Calculated properties

Within r2SCAN+rVV10, ZrP2S7 (space group #70) (at 600 K) is found to have a size of cubic forces relative to harmonic forces in per cent for classical thermal motion of 21, a four-phonon share of heat-carrying phonon scattering in per cent of 11 and a Wigner coherence term as a percentage of total κ_L of 22. CaAu2F8 (space group P4/mcc) was studied in r²SCAN, where its rms vibrational amplitude of calcium along a single axis at T = 298 K equals 0.106 Å, its rms vibrational amplitude of gold along a single axis at T = 298 K equals 0.107 Å and its rms vibrational amplitude of fluorine along a single axis at T = 298 K equals 0.149 Å. Within r²SCAN, β-HfB2O5 is found to have a gravimetric heat capacity at constant volume (298 K) of 0.389 J g⁻¹ K⁻¹. Within PBEsol + SOC, MoIr3 (space group #194) is found to have a TCR at 300 K of 0.37 % per K, a resistivity ρ at T = 77 K of 2.2 μΩ cm, a resistivity of a 8 nm nanowire along the most favorable of the three axes at 300 K of 23 μΩ cm, a 300 K current-weighted mean free path of conduction electrons of 6.7 nm, a Drude relaxation time at 300 K of 12 fs and a κ_e (Wiedemann–Franz, 300 K) of 45 W m⁻¹ K⁻¹. LaMg2ZnP3 (space group #194) (at 300 K) was studied in r²SCAN, where its frequency ω at which the normalized cumulative κ_L reaches 50% equals 61 cm^-1 and its frequency ω at which the normalized cumulative κ_L reaches 90% equals 166 cm^-1. Mg4Nb2O9 (space group P-3c1) (at 600 K) was studied in r²SCAN, where its size of cubic forces relative to harmonic forces in per cent for classical thermal motion equals 21, its four-phonon share of heat-carrying phonon scattering in per cent equals 11 and its Wigner coherence term as a percentage of total κ_L equals 23. Within r2SCAN + SOC, electron transport in 3R-molybdenum diselenide (remark: The undoped crystal's own electrons and holes change the coefficient by 10 μV/K or more up to 10¹⁸ per cm³ at 900 K, and the second set's often at heavier doping and lower temperature too. Those values hang on the gap, and on giving electrons and holes the same relaxation time. r2SCAN usually makes a gap too narrow. HSE06 gives these bands a gap of 1.37 eV) is found to have a Seebeck coefficient at 900 K and a carrier concentration of 1e+18 cm⁻³ of -578 μV/K, a Seebeck coefficient at 900 K and a carrier concentration of 1e+19 cm⁻³ of -573 μV/K, a Seebeck coefficient at 900 K and a carrier concentration of 1e+20 cm⁻³ of -380 μV/K and a Seebeck coefficient at 900 K and a carrier concentration of 1e+21 cm⁻³ of -192 μV/K. Within r2SCAN+U, Ba2Fe3O8 (space group P-1) (at 600 K) is found to have an a-axis lattice thermal conductivity of 2.0 W m⁻¹ K⁻¹, a κ_lat (b axis) of 2.1 W m⁻¹ K⁻¹ and a lattice thermal conductivity κ_l in the c direction of 1.5 W m⁻¹ K⁻¹. Within r²SCAN, cuprous oxide (space group #141) is found to have a ⟨ħω_LO⟩ of 32 meV. Within r²SCAN, Ca2TaN3 (space group Cmc21) is found to have an RMS atomic displacement (Ca, a axis, 298 K) of 0.082 Å, a root-mean-square displacement of calcium atoms along b at 298 K of 0.081 Å, a u_rms,∥c(Ca, 298 K) of 0.085 Å, an RMS atomic displacement (Ta, a axis, 298 K) of 0.066 Å, a root-mean-square displacement of tantalum atoms along b at 298 K of 0.059 Å and a u_rms,∥c(Ta, 298 K) of 0.075 Å. Within r2SCAN+rVV10, Mn2Se3S (space group #6) (at 600 K) is found to have a phonon frequency at 50% of cumulative κ_lat (grain size 100 nm) of 73 cm^-1 and a phonon frequency at 90% of cumulative κ_lat (grain size 100 nm) of 119 cm^-1. Within r2SCAN + SOC, hole-type charge carriers in CaRh2Ge2 (space group #139) (remark: The undoped crystal's own electrons and holes change the coefficient by 10 μV/K or more up to 10²¹ per cm³ at 300 K, up to 10²¹ at 600 K and up to 10²¹ at 900 K, and the second set's often at heavier doping and lower temperature too. Those values hang on the overlap, and on giving electrons and holes the same relaxation time. HSE06 gives these bands no gap) is found to have a Seebeck coefficient at 300 K and a carrier concentration of 1e+18 cm⁻³ of 0 μV/K, a Seebeck coefficient at 300 K and a carrier concentration of 1e+19 cm⁻³ of 0 μV/K, a Seebeck coefficient at 300 K and a carrier concentration of 1e+20 cm⁻³ of 0 μV/K and a Seebeck coefficient at 300 K and a carrier concentration of 1e+21 cm⁻³ of 0 μV/K.